Simulation summary

At the PW91 level, TiScO3 (space group No. 167) shows a net magnetic moment μ of 0.20 μB/atom.
At the PW91 level, Cu2AgCo2 (space group No. 166) (under biaxial strain of +1.2% in the (0001) plane) shows a net magnetic moment μ of 0.68 μB/atom.
According to PBE, FeLi3N2 (space group No. 72) (pressurized to 4 GPa) has a net magnetic moment μ of 0.14 μB/atom.
At the PBEsol level, MnK2S2 (space group No. 72) (remark: not the ground state) shows a net magnetic moment μ of 1.00 μB/atom.